PBE+U run on Na₆FeB₄O₁₀ (P1̄, no. 2) finished: volume = 13.4 Å³/atom
EAM (force field) run on Fe3Co4PtNi4 (Pmm2) (remark: without LO-TO splitting) finished: highest zone-center phonon frequency = 305 cm-1
PBE+D3(BJ) run on rock-salt MgSe (Fm-3m) finished: volume = 19.9 Å³/atom
HSE06@PBE run on Hf₂SnS₃Se₃, atomically thin sheet, strained -3% along both in-plane axes finished: electron affinity = 4.98 eV